Simulation summary

Compound, Space group, System, Theory, Result
GaC4N2H4Cl3, C2/c, electrons, r²SCAN + SOC, Seebeck coefficient α for a doping density of 1e+18/cm³ at 300 K -686 uV/K; Seebeck coefficient α for a doping density of 1e+19/cm³ at 300 K -488 uV/K; Seebeck coefficient α for a doping density of 1e+20/cm³ at 300 K -290 uV/K; Seebeck coefficient α for a doping density of 1e+21/cm³ at 300 K -95 uV/K
Ba2ZnO3, C2/c, -, DFT (r2SCAN), CBM shift per unit temperature at 300 K excluding lattice expansion -0.40 meV/K; zero-point renormalization of the conduction band minimum at fixed lattice parameters -148 meV; CBM renormalization at 300 K without thermal expansion -218 meV